DFT results

compound, system, functional, remark, lower-limit uptake-rate ratio of hydrogen-passivated silicon to SiO2 at 150 °C (log10 scale), lower-limit uptake-rate ratio of hydrogen-passivated silicon to SiO2 at 250 °C (log10 scale), lower-limit uptake-rate ratio of hydrogen-passivated silicon to SiO2 at 350 °C (log10 scale), "upper limit of the log10 uptake rate ratio, H-terminated Si vs. SiO2, at 150 °C", "upper limit of the log10 uptake rate ratio, H-terminated Si vs. SiO2, at 250 °C", "upper limit of the log10 uptake rate ratio, H-terminated Si vs. SiO2, at 350 °C"
"2×1 reconstruction of Si(100) saturated with one H per dimer atom, compared against amorphous SiO2 carrying 4.1 OH per nm²", "initial uptake of bis(ethylbenzene)molybdenum with no inhibitor, gas-phase precursor at a pressure of 10 Pa", transition-state theory on r²SCAN+rVV10 (no better than guessing on published processes), "this method missed its lab check on sticking probabilities; first steps on ideal surfaces, not a film's selectivity; one patch of a glass that a learned potential made; the limits are for a further step that takes 1 s or no time; the slab has a lower form; this approach missed its lab check on selectivity; uptake on H-terminated Si is rough; uptake on SiO2 is rough", -16.2, -13.7, -11.4, -7.8, -3.6, -0.8